[HSE] trigonal Mg2Cd2S3Se (P3m1), chlorine at the sulfur position (Cl_S) (site 2 of 3), 1 out of 12: theoretical widest DOS gap near the Fermi level E_F = 2.127 eV, theoretical energy gap between occupied and unoccupied states = 0.000 eV
[DD-r²SCANH] monoclinic FrRbCu2Te2 (Cm): theoretical widest DOS gap near the Fermi level E_F = 1.780 eV, theoretical energy gap between occupied and unoccupied states = 1.780 eV
[HSE] Ag2HgBr2I2 (P2), neutral Hg interstitial, 28-atom cell (remark: doubtful): theoretical widest DOS gap near the Fermi level E_F = 1.736 eV
[RS-DDH] HgZn3S3Te (Cm): theoretical widest DOS gap near the Fermi level E_F = 0.918 eV, theoretical energy gap between occupied and unoccupied states = 0.918 eV
[DSH] monoclinic Ba3V4O13 (C2/c), hydrogen at the oxygen position (H_O) (site 1 of 7), 1 out of 26 (remark: doubtful): theoretical widest DOS gap near the Fermi level E_F = 4.219 eV
[HSE06+D3(BJ)] rhombohedral In4Te2SeS (R3m): theoretical widest DOS gap near the Fermi level E_F = 0.851 eV, theoretical energy gap between occupied and unoccupied states = 0.851 eV
[HSE] Zn4SeTe3 (P3m1): theoretical widest DOS gap near the Fermi level E_F = 1.637 eV, theoretical energy gap between occupied and unoccupied states = 1.637 eV
[HSE] orthorhombic K2BaCuN6O12 (Fmmm), neutral potassium monovacancy (V_K), supercell of 44 atoms (remark: doubtful): theoretical widest DOS gap near the Fermi level E_F = 1.694 eV
[HSE] monoclinic CaMg2Al2N4 (Cm), oxygen at the nitrogen position (O_N) (site 3 of 4), 5% O doping: theoretical widest DOS gap near the Fermi level E_F = 2.989 eV, theoretical energy gap between occupied and unoccupied states = 0.000 eV
[AM05] trigonal CsCdBiBr6 (P312), mercury at the cadmium position (Hg_Cd), 1 out of 6: theoretical widest DOS gap near the Fermi level E_F = 3.069 eV, theoretical energy gap between occupied and unoccupied states = 3.069 eV
[GGA-PBEsol] CdZn4Se2Te3 (Cm), Sb substituting for Te (site 1 of 3), 5.56% Sb: theoretical widest DOS gap near the Fermi level E_F = 0.666 eV, theoretical energy gap between occupied and unoccupied states = 0.000 eV
[SCAN+rVV10] zinc aluminate spinel, cadmium at the zinc position (Cd_Zn), 1 out of 8: theoretical widest DOS gap near the Fermi level E_F = 4.455 eV, theoretical energy gap between occupied and unoccupied states = 4.455 eV
[sX-LDA] tetragonal K2FeGeTe4 (I-42m) (remark: doubtful: the k-points may have missed a band edge, or a crossing of bands): theoretical widest DOS gap near the Fermi level E_F = 0.431 eV, theoretical energy gap between occupied and unoccupied states = 0.431 eV
[HSE] monoclinic KCu2TaSe4 (Pm), neutral copper-on-tantalum antisite defect (Cu_Ta), supercell of 32 atoms: theoretical widest DOS gap near the Fermi level E_F = 1.884 eV, theoretical energy gap between occupied and unoccupied states = 0.460 eV
[r²SCAN] orthorhombic Ca2ZnO3 (Cmc2_1): theoretical widest DOS gap near the Fermi level E_F = 2.970 eV, theoretical energy gap between occupied and unoccupied states = 2.970 eV
[r²SCAN] tetragonal SrMg2H6 (P4/mmm): theoretical widest DOS gap near the Fermi level E_F = 3.266 eV, theoretical energy gap between occupied and unoccupied states = 3.266 eV